Calculated properties

We ran GGA-PBEsol on triclinic Hf1 Mo1 Ta4 [P-1] and found that its length of lattice vector a is 3.239 Å, its unit-cell parameter b is 5.402 Å, its c is 6.741 Å, its ρ is 15.56 g/cc, its average nearest-neighbour interatomic distance is 2.790 Å and its mean nearest-neighbour (NN) distance of hafnium for a coordination number of 8 is 2.909 Å.

When monoclinic Ir1 Se4 Sn1 [C2/m] is calculated with r2SCAN+D3(BJ), the length of lattice vector a is 11.52 Å, the unit-cell parameter b is 3.713 Å, the c is 6.648 Å, the ρ is 7.503 g/cc, the average nearest-neighbour interatomic distance is 2.519 Å and the lattice parameter β (conventional cell) is 102.6 deg.

We ran r²SCAN on Mg2HgCd2S5 [I-4m2] (at 1.5 GPa) and found that its length of lattice vector a is 4.079 Å, its c is 28.63 Å, its ρ is 4.421 g/cc, its average nearest-neighbour interatomic distance is 2.480 Å and its Cd-site bond length averaged over the 4 nearest neighbours is 2.522 Å.

We ran HSE06 on trigonal Al3 In1 Sb4 [P3m1] (biaxial ε∥ = +3%, (11-20) plane) and found that its length of lattice vector a is 4.496 Å, its c is 14.99 Å, its ρ is 4.424 g/cc, its average nearest-neighbour interatomic distance is 2.726 Å, its minimum first-shell coordination distance d_min of In is 2.796 Å and its longest In–neighbour distance in the first coordination sphere is 2.896 Å.

When orthorhombic As1 Ga1 In3 P3 [Amm2] is calculated with HSE06, the length of lattice vector a is 4.135 Å, the unit-cell parameter b is 8.256 Å, the c is 11.71 Å, the ρ is 4.835 g/cc, the average nearest-neighbour interatomic distance is 2.475 Å and the minimum first-shell coordination distance d_min of Ga is 2.399 Å.

When tetragonal Cd1 Mg1 Te2 [P-4m2] (biaxial ε∥ = +1.2%, (001) plane) is calculated with r²SCAN, the length of lattice vector a is 4.667 Å, the c is 6.375 Å, the ρ is 4.688 g/cc, the average nearest-neighbour interatomic distance is 2.814 Å, the minimum first-shell coordination distance d_min of Cd is 2.850 Å and the longest Cd–neighbour distance in the first coordination sphere is 2.850 Å.

When monoclinic As1 Br1 S1 [P2_1/m] is calculated with HSE06+D3, the length of lattice vector a is 6.299 Å, the unit-cell parameter b is 3.710 Å, the c is 6.720 Å, the ρ is 3.953 g/cc, the average nearest-neighbour interatomic distance is 2.430 Å and the lattice parameter β (conventional cell) is 90.89 deg.

When Fe2Co3Ge [P-3m1] (-1% uniaxial strain along [0001]) is calculated with r²SCAN, the length of lattice vector a is 4.036 Å, the c is 4.902 Å, the ρ is 8.669 g/cc, the average nearest-neighbour interatomic distance is 2.438 Å, the minimum first-shell coordination distance d_min of Fe is 2.432 Å and the longest Fe–neighbour distance in the first coordination sphere is 2.860 Å.

We ran r²SCAN on tetragonal Cd1 I4 Li2 [P-42m] (biaxial ε∥ = +1.2%, (001) plane) and found that its length of lattice vector a is 6.527 Å, its c is 6.164 Å, its ρ is 4.009 g/cc, its average nearest-neighbour interatomic distance is 2.787 Å, its minimum first-shell coordination distance d_min of I is 2.782 Å and its longest I–neighbour distance in the first coordination sphere is 2.820 Å.

When monoclinic calcium pyroantimonate (Ca2Sb2O7) [C2/m] is calculated with GGA-PBEsol, the length of lattice vector a is 6.706 Å, the unit-cell parameter b is 9.929 Å, the c is 5.414 Å, the ρ is 4.087 g/cc, the average nearest-neighbour interatomic distance is 1.958 Å and the lattice parameter β (conventional cell) is 100.9 deg.

We ran r²SCAN on rhombohedral antimony (biaxial ε∥ = -0.5%, (11-20) plane) and found that its length of lattice vector a is 4.327 Å, its c is 11.56 Å, its ρ is 6.449 g/cc, its average nearest-neighbour interatomic distance is 2.914 Å, its minimum first-shell coordination distance d_min of Sb is 2.914 Å and its longest Sb–neighbour distance in the first coordination sphere is 2.922 Å. Measurements on unstrained Sb (A7, R-3m) find a = 4.307, c = 11.273 Å (299 K). Measurements on unstrained Sb (R-3m) find a density of 6.7 g/cm³ (cast).

When orthorhombic Cu2 Ni1 Sc3 [Cmmm] (at a pressure of 8 GPa) is calculated with r²SCAN, the length of lattice vector a is 4.440 Å, the unit-cell parameter b is 13.28 Å, the c is 3.134 Å, the ρ is 5.764 g/cc, the average nearest-neighbour interatomic distance is 2.692 Å and the minimum first-shell coordination distance d_min of Ni is 2.669 Å.